Computed values

Compound & Space group & Method & Remark & Total magnetic moment per atom [μB per atom] \\
\hline
Zr$_{27}$Ti$_{26}$WC$_{54}$ & No. 2 & DFT (r2SCAN) & - & 0.00 \\
Sc$_2$PdIn & No. 123 & DFT (r2SCAN) & - & 0.00 \\
Bi3SbSe6 & R3m & r2SCAN+rVV10 & - & 0.00 \\
Sn$_5$SbTe$_4$ & No. 166 & r2SCAN+rVV10 & - & 0.00 \\
ZrSeS & No. 11 & r2SCAN+rVV10 & - & 0.00 \\
melilite-type Ba$_2$CdGe$_2$O$_7$ & - & r2SCAN+rVV10 & - & 0.00 \\
Ba$_2$Bi & No. 139 & optB88-vdW & - & 0.00 \\
YUPd$_6$ & No. 123 & DFT (r2SCAN) & the magnetic order is undecided & 0.25 \\
CaMg$_2$Rh & No. 62 & DFT (r2SCAN) & - & 0.00 \\
PdZrF$_6$ & No. 148 & DFT (r2SCAN) & - & 0.00 \\
Zr$_5$Sb$_3$Se & No. 193 & DFT (r2SCAN) & - & 0.00 \\
Mg$_2$IrAl & No. 194 & DFT (r2SCAN) & - & 0.00 \\